{"formula": "N-vacancy–2H complex near the interface of a Si3N4 overlayer on Si(001)", "case": "3.7 Å into the amorphous Si3N4 from interface 1", "xc": "r²SCAN", "remark": "one site in one model; the passivant doesn't stay bonded at the defect; not checked against measurements", "binding energy (positive if bound) relative to 2 separate atoms of interstitial H 4.3 Å into the amorphous Si3N4 (Fermi level at the VBM of Si) [eV]": 0.17, "binding energy (positive if bound) relative to 2 separate atoms of interstitial H 4.3 Å into the amorphous Si3N4 (Fermi level at mid-gap of Si) [eV]": 0.71}